Simulation summary

| Formula | Symmetry | Functional | Bulk modulus [GPa] |
|---|---|---|---|
| K2Ni3F8 | P21/c | r2SCAN+U | 51 |